Computed values

When a C atom (in C12H29N3Ta; bonded to N and 3 C) of the adsorbed product of the step O-H* + Ta(NtBu)(NEt2)3 → O-Ta(NtBu)(NEt2)2* + HNEt2 on monoclinic HfO2(001) hydroxylated to 7.6 bridged OH groups/nm² (θ = 0.95 nm⁻²) is calculated with PBEsol ΔSCF on r2SCAN+rVV10 geometries (remark: not checked against measurements; the product may have lower forms), the core-level C 1s binding-energy shift (relative to C bonded to N and 3 C in gaseous Ta(NtBu)(NEt2)3) is -0.24 eV.

We ran PBEsol ΔSCF on r2SCAN+rVV10 geometries on a C atom (bonded to 3 H and Si; one of 3 alike) of intact adsorbed SiMe3(NMe2) on amorphous Al2O3 surface at a coverage of 7.2 OH per nm² (θ = 0.90 nm⁻²) (remark: not checked against measurements; one small patch, and a learned potential made the glass; the surface is metastable, as it has a lower form) and found that its C 1s CLS (reference: C bonded to 3 H and 1 Si in gaseous TMSDMA) is -0.05 eV.